First-principles data

diamond cubic elemental silicon, substitutional Sn adjacent to a Ni interstitial defect, charge +1, spin 1/2, about Cs symmetry, nucleus: Si with 3 Si at 2.34 to 2.36 Å, 1 Ni at 2.38 Å and 1 Sn at 2.66 Å, 2.38 Å from the atom with the most spin, mean of 2 alike by HSE06 (remark: sensitive to the k-mesh; the isotropic part lacks core polarization) -> principal ²⁹Si hyperfine value (smallest in size) -1.95 MHz, principal ²⁹Si hyperfine value (middle in size) 10.8 MHz, principal ²⁹Si hyperfine value (largest in size) 13.3 MHz